With optB88-vdW, we obtain for neutral Mg on the Sn site (site 1 of 2) in AgMg5Sn4 [P4/mmm] (40-atom cell) a density of states within about 0.4 eV of the Fermi level of 0.400 states/eV per atom.
Calculations on a neutral Mg vacancy defect (site 1 of 3) in Ag4CuMg5 [P4/mmm] (40-atom cell) with r2SCAN meta-GGA yield a mean outward shift of the defect site's first shell of neighbours of -0.173 Å and a largest shift of a host atom of 0.173 Å.
Calculations on HfN2Zn [I-42d] with EV93 (remark: doubtful) yield a hole mass (harmonic mean over directions) of 1.466 m_e.
Calculations on Pt substituting for Au in Pd5Au2Cu [I4/mmm] (25% Pt) with DFT (PBEsol) (remark: doubtful: the k-mesh, or the interpolation on it, may be too coarse) yield a density of states within about 0.4 eV of the Fermi level of 1.090 states/eV per atom.
With DFT (PBEsol), we obtain for the (001) surface of Sr2SiO4 [Fddd] (9.7 Å film) an ionization energy of 5.8 eV.
Calculations on Se2Te [C2] with r²SCAN+D3(BJ)+SOC yield a volume of 29 Å³/atom.
Calculations on the (11-20) surface of 4H-Ag [P63/mmc] (7.2 Å film) with DFT-LDA (remark: doubtful) yield a work function of 4.6 eV. Measurements on Ag (Fm-3m) find a work function of 4.64 eV.
With SevenNet-0 (machine-learned potential), we obtain for S on the F site in a sheet of AcBrFI (1 in 9) a substitution energy of 4.1 eV.
Calculations on the (110) Al5Co4Zn surface [P4/mmm] (6.0 Å film) with r2SCAN meta-GGA yield a density of states within about 0.2 eV of the Fermi level of 0.691 states/eV per atom.
Calculations on a thin (001)-oriented layer of MgO4Ru (about 10 Å thick (on the ordered crystal's own axes), with S for the outermost O) with r2SCAN meta-GGA yield a spin polarisation near the Fermi level of -69.63 % and a largest spin moment on one atom of 1.883 μB.
Calculations on the (100) AuGaMg2Se4 surface [I-42m] (11.9 Å film) with DFT (PBEsol) yield a surface energy of 0.6 J/m2.
With rVV10, we obtain for Bi on the Se site (site 4 of 6) in Hf3S2Se6Ti [P3m1] (1 in 18) a substitution energy of 2.7 eV.
Calculations on a neutral Ti vacancy defect in a sheet of Te8Ti3Zr (36-atom cell, from the pure elements) with DFT (PBEsol) (remark: doubtful) yield a formation energy of 3.9 eV.
Calculations on the (100) Al2Co2Ti surface [I4mm] (11.2 Å film) with DFT (PBEsol) yield a computed band gap of 0.0 eV.
Calculations on Hf on the W site (site 2 of 2) in Mo7Pt3W2 [Pm] (1 in 4) with r²SCAN+SOC (remark: doubtful: it includes the strain energy of another functional's geometry) yield a substitution energy of -0.8 eV.
With DFT (PBEsol), we obtain for a thin (100)-oriented layer of AuBaSn (about 10 Å thick (on the ordered crystal's own axes)) a computed band gap of 0.0 eV.